Computed values

crystal	symmetry	system	theory	remark	result
Mg2OSe	Pmmn	-	Boltzmann equation in r²SCAN	-	wave-like tunneling fraction of the lattice thermal conductivity at 300 K from the Boltzmann transport equation with r2SCAN 4.49 %; κ_L anisotropy (max/min) at 300 K from the r²SCAN phonon BTE 1.98; smallest principal value of the lattice thermal conductivity tensor at 300 K from the Boltzmann transport equation with r²SCAN 5.61 W/m-K; mean phonon Γ/ω at 300 K (r2SCAN BTE) 2.00 %; directionally averaged lattice contribution to the thermal conductivity at 300 K (DFT, r2SCAN) 7.7 W/m-K
Zr₂Hf₃Sc	P6̄2m, No. 189	-	r²SCAN	-	calculated density 9.21 g/cc; E_hull (compound itself excluded from the hull) 13 meV per atom; cohesion energy 5.75 eV per atom; DOS at the Fermi level 0.61 per eV per atom
Ag2SiS3	Cc	(110) surface	r²SCAN+rVV10	may be polar	specific surface energy 0.5 J m⁻²
FeMn	Pm3̄m, No. 221	-	r²SCAN	-	enthalpy of formation 0.1 eV per atom
CuAu-ordered GaAlAs2	P-4m2	-	DD-r²SCANH with spin-orbit coupling	-	DD-r2SCANH minimum direct gap minus fundamental gap 0.09 eV
ordered ZnTe₀.₅Se₀.₅	R3m, No. 160	-	derived from AMSET without the carriers' screening of phonons (r²SCAN's bands fitted to HSE06's, with spin-orbit coupling), and from the phonons' Boltzmann equation (r²SCAN)	-	dimensionless figure of merit at 900 K, optimised over electron concentration, with the phonon thermal conductivity scaled from 300 K 0.156
GaZn₂AgO₄	I4̄2m, No. 121	-	r²SCAN	-	magnetization M 0.0 Bohr magnetons per atom
LaLuO3	Pnma	-	HSEsol	without LO-TO splitting	top zone-centre optical mode 647 cm⁻¹